DFT results

Q: What does PBEsol give for Sr3SSe2 [P-3m1] (uniaxially strained by -0.5% along [1-100])?
A: The V/N is 28.6 Å³ per atom.

Q: What does PBEsol give for GaAl2P3 [P31m]?
A: The V/N is 20.4 Å³ per atom.

Task: estimate the r2SCAN+D3(BJ) result for HfZrS2Te2 [Cm] (-1% biaxial strain in the (100) plane).
Answer: V/N 26.7 Å³ per atom

Q: What does HSE06 give for YTiCu2 [P4/mmm] (remark: doubtful)?
A: The V/N is 18.0 Å³ per atom.

Task: estimate the MS-PBEl result for ordered In0.75Al0.25N [R3m].
Answer: V/N 14.5 Å³ per atom

Task: estimate the HSE06 result for BaCaLi2Zn2 [P-3m1].
Answer: V/N 28.6 Å³ per atom

Q: What does PET-MAD-S 1.6+D3(BJ) (machine-learned potential) give for Cd5ZnSe2S2Te2 [Cm]?
A: The V/N is 28.0 Å³ per atom.

Q: What does r²SCAN give for C3Ge2Si [P3m1]?
A: The V/N is 11.4 Å³ per atom.

Task: estimate the r²SCAN result for Ag2SiS3 [Cmc21].
Answer: V/N 21.3 Å³ per atom

Task: estimate the AM05 result for CaBiO2I [I4mm].
Answer: V/N 21.3 Å³ per atom

Q: What does r2SCAN+rVV10 give for Ga3B4P7 [I-4m2]?
A: The V/N is 15.0 Å³ per atom.

Q: What does HISS give for Na2CuAsS4 [I-42m]?
A: The V/N is 22.9 Å³ per atom.

Task: estimate the GFN1-xTB (tight binding) result for Bi3SbSe2Te4 [R3m] (+0.75% uniaxial strain along [1-100]).
Answer: V/N 28.7 Å³ per atom

Q: What does r²SCAN give for ordered Sn0.0625Ge0.75Si0.1875 [P3m1] (-1.5% biaxial strain parallel to (0001))?
A: The V/N is 22.4 Å³ per atom.

Q: What does r²SCAN give for CoAlGe [P4/nmm]?
A: The V/N is 14.1 Å³ per atom.

Task: estimate the SevenNet-0 (machine-learned potential) result for TiW2C2 [Immm].
Answer: V/N 11.9 Å³ per atom